Simulation summary

- amorphous SiO2 surface with an OH density of 4.1 nm⁻², reaction O-H* + Hf(MeCp)2Me(OMe) → O-Hf(MeCp)2(OMe)* + CH4 (Hf(MeCp)2Me(OMe) = methoxo(methyl)bis(methylcyclopentadienyl)hafnium) at a full inhibitor layer of butylphosphonic acid (bound by BuPO3H2 + OH* → PC4H10O3* + H2O; 3.4 per nm²), less one molecule per cell,, cell footprint 1.45 nm², gas pressure set to 10 Pa: transition-state theory on rev-vdW-DF2//r²SCAN+rVV10 (remark: not checked against measurements; a spectator ligand has slipped on or left its metal; one patch of a glass that a learned potential made; the slab has a lower form; with estimated vibrations) log₁₀ of the net reaction rate per surface site (s⁻¹) at 150 °C, side reactions ignored -10.9, log₁₀ of the net reaction rate per surface site (s⁻¹) at 250 °C, side reactions ignored -9.6, log₁₀ of the net reaction rate per surface site (s⁻¹) at 350 °C, side reactions ignored -8.6
- clean Ru(0001) surface, reaction Ru(EtCp)(NC4H4) → Ru(EtCp)* + NC4H4* (Ru(EtCp)(NC4H4) = (ethylcyclopentadienyl)(pyrrolyl)ruthenium) at a full inhibitor layer of butanethiol (bound by BuSH → C4H9S* + ½ H2; 5.7 per nm²), cell footprint 1.57 nm², gas pressure set to 10 Pa: transition-state theory on r²SCAN+rVV10 (remark: not checked against measurements; from a constrained structure, not a true saddle; the final products' energy is unknown; the inhibitors move aside, over an unknown barrier; with estimated vibrations) log₁₀ of the net reaction rate per surface site (s⁻¹) at 150 °C, side reactions ignored -63.3, log₁₀ of the net reaction rate per surface site (s⁻¹) at 250 °C, side reactions ignored -51.4, log₁₀ of the net reaction rate per surface site (s⁻¹) at 350 °C, side reactions ignored -43.3
- amorphous Al2O3 with a surface F density of 7.2 nm⁻², reaction F* + SiMe3(NMe2) → NMe2* + SiMe3F (SiMe3(NMe2) = (dimethylamino)trimethylsilane), cell footprint 1.11 nm², gas pressure set to 10 Pa: transition-state theory on HSE06-D3(BJ)//r²SCAN+rVV10 (remark: r2SCAN+rVV10 missed its lab check on sticking probabilities; one patch of a glass that a learned potential made; other bonds change too; the slab has a lower form) log₁₀ of the net reaction rate per surface site (s⁻¹) at 150 °C, side reactions ignored -9.3, log₁₀ of the net reaction rate per surface site (s⁻¹) at 250 °C, side reactions ignored -4.6, log₁₀ of the net reaction rate per surface site (s⁻¹) at 350 °C, side reactions ignored -3.0, log₁₀ of the net reaction rate per surface site (s⁻¹) at 450 °C, side reactions ignored -2.9
- clean W(110) surface, reaction MoCl5 → MoCl4* + Cl* at a full inhibitor layer of trimethoxy(propyl)silane (bound by Si(nPr)(OMe)3 → SiC5H13O2* + CH2O* + ½ H2; 2.0 per nm²), less one molecule per cell,, cell footprint 1.48 nm², gas pressure set to 10 Pa: transition-state theory on optB88-vdW//r²SCAN+rVV10 (remark: not checked against measurements; from a constrained structure, not a true saddle; its electronic state is in doubt; other bonds change too; the product can fall back, so it assumes a further step that takes 1 s; the reference layer relaxed to a lower form; with estimated vibrations) log₁₀ of the net reaction rate per surface site (s⁻¹) at 250 °C, side reactions ignored -0.3, log₁₀ of the net reaction rate per surface site (s⁻¹) at 400 °C, side reactions ignored 0.0, log₁₀ of the net reaction rate per surface site (s⁻¹) at 550 °C, side reactions ignored 0.2